Within r2SCAN+rVV10, Sr8SbP4 [C2/m] is found to have an average Bader volume of Sr of 28.9 Å³, an average Bader volume of Sb of 87.7 Å³ and an average Bader volume of P of 52.8 Å³. Within r2SCAN meta-GGA, Zr₂PdS₄ [No. 227] is found to have an average Bader volume of Pd of 21.0 Å³, an average Bader volume of Zr of 12.8 Å³ and an average Bader volume of S of 25.0 Å³. C₆H₈N₄ [No. 33] was studied in r2SCAN+rVV10, where its average Bader volume of C equals 8.6 Å³, its average Bader volume of H equals 3.7 Å³ and its average Bader volume of N equals 15.8 Å³. KH₃As₄O₁₂ [No. 1] was studied in r2SCAN meta-GGA, where its average Bader volume of K equals 20.6 Å³, its average Bader volume of H equals 1.6 Å³, its average Bader volume of As equals 6.7 Å³ and its average Bader volume of O equals 15.6 Å³. Na5PbO4 [Pmmn] was studied in r2SCAN meta-GGA, where its average Bader volume of Na equals 9.5 Å³, its average Bader volume of Pb equals 24.8 Å³ and its average Bader volume of O equals 22.1 Å³. C₃H₇NNiO₇ [No. 19] was studied in r2SCAN+U+rVV10, where its average Bader volume of N equals 12.1 Å³, its average Bader volume of H equals 3.8 Å³, its average Bader volume of Ni equals 8.8 Å³, its average Bader volume of C equals 6.3 Å³ and its average Bader volume of O equals 15.1 Å³. Within r2SCAN meta-GGA, AlPt₁₂Fe₃ [No. 123] is found to have an average Bader volume of Fe of 9.5 Å³, an average Bader volume of Pt of 16.8 Å³ and an average Bader volume of Al of 5.1 Å³. AlSc₄N₃ [No. 194] was studied in r2SCAN meta-GGA, where its average Bader volume of Sc equals 9.7 Å³, its average Bader volume of Al equals 28.4 Å³ and its average Bader volume of N equals 14.2 Å³. Sn₃AlIr₄Y₂ [No. 115] was studied in r2SCAN meta-GGA, where its average Bader volume of Y equals 16.2 Å³, its average Bader volume of Ir equals 26.6 Å³, its average Bader volume of Al equals 7.5 Å³ and its average Bader volume of Sn equals 18.6 Å³. Within r2SCAN+U, BiCoO₅P [No. 14] is found to have an average Bader volume of Bi of 19.1 Å³, an average Bader volume of Co of 9.6 Å³, an average Bader volume of P of 2.8 Å³ and an average Bader volume of O of 14.2 Å³. Al₄Ga₃CuSr₂ [No. 115] was studied in r2SCAN meta-GGA, where its average Bader volume of Sr equals 19.0 Å³, its average Bader volume of Cu equals 22.1 Å³, its average Bader volume of Ga equals 29.4 Å³ and its average Bader volume of Al equals 14.2 Å³. TlRbPSe₄ [No. 11] was studied in r2SCAN+rVV10, where its average Bader volume of Rb equals 25.8 Å³, its average Bader volume of Tl equals 32.3 Å³, its average Bader volume of P equals 15.0 Å³ and its average Bader volume of Se equals 33.9 Å³.